| formula | system | theory | remark | NQCC C_Q for ¹⁷O [MHz] |
|---|---|---|---|---|
| a-InGaZnO4 at a low density of 5.53 g/cm³ | O atom (bonded to 2 In and 1 Zn at 1.90 to 2.09 Å), defect-free, quenched sample 4 | HSE06 on r2SCAN geometries | such values missed their lab check; a learned potential made the glass | 2.75 |